DFT results

When ZnPt$_2$Ge$_2$ (P-3m1, No. 164) is calculated with HSE03, the N(E) within ~0.2 eV of E$_F$ is 0.273 states/eV per atom. When Ru$_2$PtTiSi$_4$ (Pm, No. 6) is calculated with r2SCAN, the mean distance between the ruthenium site and the 10 closest atoms is 2.662 angstrom. When Ni2Cu4Al9 (P-3m1) (at 5 GPa) is calculated with HSE06, the N(E) within ~0.4 eV of E$_F$ is 0.174 states/eV per atom. We ran vdW-DF-cx on GaAl$_4$N$_4$As (I-4m2, No. 119) (remark: doubtful) and found that its N(E) within ~0.2 eV of E$_F$ is 0.112 states/eV per atom.